First-principles data

Cd3STe2 [Imm2] | LAK | computed direct band gap 1.012 eV
H-type La2Si2O7 | HSE06 | computed direct band gap 6.892 eV
cubic NaTaO3 [Pm-3m] | mBJ+SOC | computed direct band gap 4.395 eV; vs measured: NaTaO3 (orthorhombic perovskite, Pnma): band gap 4.0 eV
AgGaSe2O8 [C2/m], +3.6% uniaxial strain along [001] | TPSS | computed direct band gap 1.768 eV
ordered Zn0.5Cd0.5Te [P-4m2], -1.5% axial strain in the [110] direction | PBEsol | computed direct band gap 0.804 eV
MgTiN2 [I-42d] | DD-RSH-CAM | computed direct band gap 4.307 eV
In3VO7 [R3m], +2% (0001) biaxial strain, out-of-plane dimension fixed | PBEsol | computed direct band gap 2.504 eV
GeC [P6_3/mmc], -3.6% axial strain in the [0001] direction | HSEsol | computed direct band gap 0.891 eV
CdV2O6 [Amm2] | OFR2 | computed direct band gap 1.754 eV
C10H10Br6IN2P [C2/m], at 3 GPa | r2SCAN+D3(BJ) | computed direct band gap 0.548 eV
Ge2SnSiO8 [Pmmm], +2% uniaxial strain along [001], other dimensions held | PBEsol | computed direct band gap 1.301 eV
MgPb3S2SeTe [I4mm], -0.8% uniaxial strain along [110] | r2SCAN0 | computed direct band gap 2.151 eV | median optical excitation energy 4.600 eV